At the PBEsol+DMFT level, BaCoSn₃ (#107) (sheared by +3.6% between the [110] and [001] axes) shows a largest lasting moment of a d shell in the paramagnet of 0.209 μB, a largest instantaneous moment of a d shell of 1.383 μB and a mass enhancement of the quasiparticles of 1.296.